Calculated properties

β-Si<sub>3</sub>N<sub>4</sub>, titanium interstitial, charge +1, spin 3/2, about S6 symmetry, nucleus: Si with 4 N at 1.73 to 1.74 Å, 4.53 Å from the atom with the most spin, mean of 6 alike
functional: DD-PBE0 on HSE06 geometries
remark: the isotropic part lacks core polarization
isotropic ²⁹Si hyperfine coupling a: -0.65 MHz
axial ²⁹Si hyperfine coupling b (A∥ = a + 2b): 0.13 MHz

gaseous CCl4⁻, doublet, much stretched, anion of: carbon tetrachloride
functional: ωB97X-D3(BJ)
shortest C-Cl distance: 1.741 Å

amorphous indium gallium zinc oxide with an atomic ratio of In:Ga:Zn = 3:1:2, O atom (bonded to 2 In and 2 Zn; 3.76 Å from the defect) at interstitial H (charge +1; as a hydroxyl; nearest metals In at 2.6 Å, In at 2.7 Å, Ga at 2.9 Å, In at 3.0 Å and Ga at 3.1 Å)
functional: LAK on r²SCAN geometries
remark: such values missed their lab check; a learned potential made the glass
quadrupole coupling C_Q of ¹⁷O: -1.13 MHz

CCCHCHCC adsorbed on the TiSi<sub>2</sub> (131) facet terminated by silicon and titanium (C54 structure, a axis shortest, c axis longest)
functional: rev-vdW-DF2
shortest bond from adsorbate C to surface Si: 1.89 Å
shortest bond from adsorbate C to surface Ti: 2.01 Å
longest C-C bond length within the adsorbate: 1.47 Å
longest C-H bond length within the adsorbate: 1.10 Å

InGaZnO<sub>4</sub> in the amorphous phase, O atom (bonded to 1 In, 1 Ga and 2 Zn; 3.39 Å from the defect) at an O vacancy holding two H (charge +2; as one H on metal and a hydroxyl; the missing O was bonded to 1 In and 2 Ga; nearest metals Ga at 1.9 Å, Ga at 2.1 Å, In at 2.3 Å, Zn at 2.9 Å and Zn at 3.1 Å)
functional: HSE06 on r²SCAN geometries
remark: such values missed their lab check; a learned potential made the glass; includes a lasting rearrangement of the glass
quadrupole coupling C_Q of ¹⁷O: -2.01 MHz

SiIN(C(CH3)(NCH3))(CH3) adsorbed on Si-terminated IrSi(011) (axes b < a < c)
functional: rev-vdW-DF2
remark: this method missed its lab check
formation energy (against CH4(g), NH3(g), SiH4(g), HI(g) and H2(g)): 0.03 eV

adsorbed H<sub>2</sub>S on bare amorphous HfO<sub>2</sub>, coverage 0.84 per nm², reacted: split into SH (on Hf) and H (on O), 1 S-H bond opened
functional: RPBE-D3//r²SCAN+rVV10
remark: not checked against measurements; one small patch, and a learned potential made the glass; other products may be lower
reactive adsorption energy from the gas (negative if exothermic): -1.70 eV

F-transfer step from adsorbed SiF<sub>2</sub> to the Ir(111) surface, SiF<sub>2</sub>* → SiF* + F*
functional: harmonic transition-state theory on RPBE//rev-vdW-DF2
log10 of the forward rate constant in s⁻¹ (200 °C): -2.0
log10 of the forward rate constant in s⁻¹ (300 °C): 0.5
log10 of the forward rate constant in s⁻¹ (400 °C): 2.3
log10 of the backward rate constant in s⁻¹ (300 °C, per site at unit coverages): 11.4
log10 of the reaction probability per collision from the gas (300 °C): 0.0

amorphous indium gallium zinc oxide with an atomic ratio of In:Ga:Zn = 3:1:1, O atom (bonded to 4 In; 3.06 Å from the defect) at an O vacancy (charge +2; the missing O was bonded to 1 In and 2 Ga; nearest metals Ga at 2.0 Å, In at 2.1 Å, Ga at 2.3 Å, Zn at 2.7 Å and In at 3.4 Å)
functional: HSE06 on r²SCAN geometries
remark: such values missed their lab check; a learned potential made the glass
quadrupole coupling C_Q of ¹⁷O: 1.99 MHz

amorphous ternary oxide containing gallium and zinc in a mole ratio of 1 to 5, Zn atom (bonded to 4 O; 3.77 Å from the defect) (the lower in coupling of 2 such) at an O vacancy (charge 0; the missing O was bonded to 4 Zn; nearest metals Zn at 1.6 Å, Zn at 1.7 Å, Zn at 1.7 Å, Zn at 1.9 Å and Zn at 3.7 Å)
functional: LAK on r²SCAN geometries
remark: such values missed their lab check; a learned potential made the glass
quadrupole coupling C_Q of ⁶⁷Zn: -34.8 MHz

aqueous conversion of [In(C2H3N3)(OH)(H2O)4]²⁺ (octahedral, singlet, ligand bound by 1 ring N, protonated at ring N) to [In(C2H3N3)(OH)(H2O)5]²⁺ (pentagonal bipyramidal, singlet, ligand bound by 1 ring N, protonated at ring N), balanced by liquid water; ligand, in any protonation state: 1,2,4-triazole
functional: ωB97M-V/SMD//B3LYP-D4 with no outer waters
remark: not checked against measurements
standard Gibbs energy change at 25 °C: 6.3 kJ/mol

an O vacancy in amorphous In-Ga-Zn oxide (In:Ga:Zn = 2:1:2), mean over sites
functional: HSE06 (relaxed in HSE06)
remark: a learned potential made the glass; probably too shallow; leaves out levels buried in the valence band, so may be too shallow; some of its traps are shallow in r2SCAN, and may ionise in a larger cell
filled Kohn-Sham defect level relative to the conduction band minimum (charge 0): -1.26 eV

Sc-substituted polar orthorhombic Hf<sub>0.5</sub>Zr<sub>0.5</sub>O<sub>2</sub> with Sc on 6.25% of cation sites and 1.56% of the O sites vacant to compensate it, ε = -3% (biaxial), (111) film, Hf<sub>15</sub>Zr<sub>15</sub>Sc<sub>2</sub>O<sub>63</sub> SQS supercell, uniform P reversal along the tetragonal-mediated path
functional: r²SCAN
remark: not checked against measurements
energy of the reversed state relative to the start, with the dopants left in place: 2.5 meV per formula unit
spontaneous polarization (half the charge switched along c): 52.5 μC/cm²

gaseous AlF3(SMe2)⁻, doublet, in loosely held pieces, anion of: (dimethyl sulfide)trifluoroaluminium
functional: ωB97X-D3(BJ)
zero-point energy: 2.120 eV

m-ZrO<sub>2</sub>(-111) hydroxylated with 4.5 bridging OH nm⁻², reaction O-H* + Hf(MeCp)2Me(OMe) → O-Hf(MeCp)2Me* + MeOH (Hf(MeCp)2Me(OMe) = methoxo(methyl)bis(methylcyclopentadienyl)hafnium), 1.33 nm² surface unit cell
functional: ωB97M-V//r²SCAN+rVV10
remark: r2SCAN+rVV10 missed its lab check on barriers; a lower path may exist
transition-state energy (relative to the separated reactants): -1.01 eV

single gas-phase pair of neutral Te and Xe atoms, lowest electronic state found, unrestricted calculation
functional: scalar-relativistic r²SCAN
expectation value of S² (3.75 Å apart): 2.01

single N-for-O substitution in an amorphous oxide with cation composition In:Ga:Zn = 5:1:6, O position, pre-defect bond distances (Å): 1.99 (Zn), 2.05 (In), 2.12 (Zn), 2.31 (In)
functional: r²SCAN
remark: a learned potential made the glass; not checked against measurements, and a related check on crystals missed; a single hole may be bound too weakly; one site in one model; in a larger cell the conduction band may take its electrons; the holes would rather be in the valence band
effective correlation energy U: 1.46 eV

GaAs (F-43m) with Si on 1.56% of the Ga sites (3.4×10²⁰ cm⁻³), periodic array of neutral dopants, at the undoped r2SCAN lattice, no spin-orbit coupling
functional: TASK on r²SCAN geometries
remark: not checked against measurements
number of free electrons per dopant: 1

NiSi (space group No. 62), MnP structure with b < a < c, under uniaxial tensile stress in the [010] direction
functional: GGA-PBEsol
remark: the same calculation in r2SCAN missed its lab check; not well converged with the k-mesh, so an early peak may not be real
ideal tensile strength (first peak of the true stress): 12.5 GPa

the gas-phase dissociation MoOCl4⁺ → MoCl4 + O⁺
functional: ωB97M-V//ωB97X-D3(BJ)
remark: not checked against measurements
dissociation energy at 0 K: 7.93 eV

Al<sub>3</sub>Sc (space group No. 221), off-center H on Al's site
functional: GGA-PBEsol
remark: not checked against measurements
formation energy relative to that of H's most stable site (extreme Al-rich limit, where a native defect costs no energy): 1.12 eV
formation energy relative to that of H's most stable site (extreme Sc-rich limit, where a native defect costs no energy): 0.27 eV
formation energy relative to that of H's most stable site (chemical potentials midway between their two extremes): 0.70 eV

a free-standing (101) film of 4 cation layers cut from anatase (I41/amd) TiO2, 2×1 cell, with 4 H2O taken up on each face per 39 Å² cell
functional: r²SCAN on r²SCAN+rVV10 geometries
remark: the same calculation in r2SCAN+rVV10 missed its lab check
surface energy (mean of both faces, relative to the crystal and free H2O at 0 K): -0.69 J/m²
energy change from the bare film (per H2O taken up, negative if favorable): -0.819 eV

Si dangling bond (backed by three O) with added Cl near the interface of SiO2 on Si0.75Ge0.25(110) strained to Si, depth in a-SiO<sub>2</sub> = 4.3 Å, relative to interface 2
functional: HSE
remark: one site in one model; the site was built around H, so may be tight; a lower structure may be missing; not checked against measurements
passivation reaction energy (negative if exothermic) exchanging atoms with Cl2 molecules (Fermi level at mid-gap of Si0.75Ge0.25): -3.24 eV
passivation reaction energy (negative if exothermic) from HCl, releasing 1/2 H2 (Fermi level at mid-gap of Si0.75Ge0.25): -2.26 eV

single gas-phase pair of neutral Rh and Pt atoms, energy: CM frame, scattering: classical, potential: repulsive part, state: lowest found
functional: scalar-relativistic MP2
remark: not checked against measurements
momentum-transfer cross section (at 100 eV): 5.06 Å²